DFT results

We ran PBEsol on HgInPb [C2/m, monoclinic] and found that its Pb-site bond length averaged over the 8 nearest neighbours is 3.189 angstrom.
When Ti2I3Br3 [Amm2, orthorhombic] is calculated with LDA, the average DOS within approximately ±0.2 eV of the Fermi level is 0.820 states/eV per atom.
We ran r²SCAN on Ba3GeO [Pm-3m, cubic] and found that its polycrystalline longitudinal sound velocity is 3.840 km s⁻¹, its v_t (polycrystal) is 2.275 km s⁻¹ and its elastic Debye temperature θ_D is 238.7 K.
When InAl4P4As [I-4, tetragonal] is calculated with PBEsol, the v_t (polycrystal) is 3.598 km s⁻¹ and the elastic Debye temperature θ_D is 427.1 K.
When CsLiZrF6 [P312] is calculated with SG4, the m_h* (harmonic average over directions) is 2.744 m_0.
When BiTiF6 [R-3] (-0.75% uniaxial strain along [0001]) is calculated with PBEsol, the average DOS within approximately ±0.2 eV of the Fermi level is 0.839 states/eV per atom, the spin polarization near the Fermi level is 99.99 %, the largest on-site spin moment is 0.858 μ_B, the strain energy is 0.019 meV per atom and the uniaxial stress σ (positive in tension) is -0.174 GPa.
When BiSb3S3 [R-3m, rhombohedral] is calculated with rVV10, the V/N is 28 Å^3/atom.
When Zn6STe5 [C2/m, monoclinic] is calculated with r²SCAN (remark: doubtful: it includes the strain energy of another functional's geometry), the formation energy per atom is -0.3 eV atom⁻¹.
We ran PET-OMAD-S (machine-learned potential) on SnGe13Si2 [P3m1] and found that its V/N is 23 Å^3/atom.
We ran PBEsol on LaGdNi4Ga2 [P-6m2, hexagonal] and found that its average DOS within approximately ±0.2 eV of the Fermi level is 0.641 states/eV per atom, its spin polarization near the Fermi level is 0.58 % and its largest on-site spin moment is 6.944 μ_B.
When Cu2Ni2Al5Si3 [Fmm2, orthorhombic] is calculated with PET-OMat-S (machine-learned potential), the V/N is 15 Å^3/atom.
We ran WC on PdAgCuS4 [Imma, orthorhombic] (at a pressure of 6 GPa) (remark: doubtful: the average over energy may be far from the value at the Fermi level itself, and can even change the other way) and found that its average DOS within approximately ±0.4 eV of the Fermi level is 0.466 states/eV per atom.